DFT results

O_i defect in amorphous In-Ga oxide, cation ratio In:Ga = 3:1, at a site where it rests at charge 0 as a peroxide ion, with O bonded to In at 2.16 Å, In at 2.25 Å, In at 2.45 Å, and O bonded to Ga at 2.01 Å, In at 2.10 Å
functional: DD-PBE0
remark: a learned potential made the glass; not checked against measurements, and a related check on crystals missed; a single hole may be bound too weakly; one site in one model; a lower form of another sort isn't counted
effective two-electron correlation energy (U_eff): -1.50 eV

one N atom replacing one O atom in a-InGaZnO4 cooled at a rate of 3 K ps⁻¹, where the removed O had bonds to Zn (1.96 Å), Ga (2.02 Å) and In (2.19 and 2.26 Å)
functional: HSE06 (relaxed in HSE06)
remark: a learned potential made the glass; not checked against measurements, and a related check on crystals missed; one site in one model
effective two-electron correlation energy (U_eff): -0.43 eV